Calculated properties

Ga5N2PAs2 (R3m) was studied in PET-OMat-S (machine-learned potential), where its V/N equals 18.1 Å3/atom.
Within PET-OMAD-S+D3(BJ) (machine-learned potential), Si2H6Zn (P2_1/c) (remark: doubtful: it relaxed to a cell whose proportions differ from the given one's by over 8%) is found to have a V/N of 10.6 Å3/atom.
Within hybrid DFT (HSE06), KCdBiBr6 (P312) is found to have a V/N of 37.6 Å3/atom.
Within DFT-LDA, HfMnIr2Co2Ga2 (P-4m2) is found to have a formation enthalpy of -0.45 eV per atom.